- polar Pca2_1 Hf0.5Zr0.5O2(001) slab between the N faces of two ZrN(111) electrodes shorted together, 8 cation planes thick, ordered alloy, rock-salt ZrN strained to fit the film, abrupt single-domain model, polarization counted from cubic fluorite, at the interface that the polarization points away from: r2SCAN+rVV10 (remark: not checked against measurements; the electrode is strained by up to 6.7%; an electrode reconstructed; the film reconstructed here) 2D density of Zr_film–Zr_electrode contact pairs 11.4 per nm², shortest interatomic distance between zirconium in the film and zirconium in the electrode 3.29 Å, mean interfacial contact distance d(Zr–Zr) between film and electrode 3.68 Å, 2D density of Hf(film)···Zr(electrode) close contacts 11.4 per nm², minimum d(Hf–Zr) across the interface (film Hf, electrode Zr) 3.59 Å, average contact length d_avg from hafnium in the film to zirconium in the electrode 3.84 Å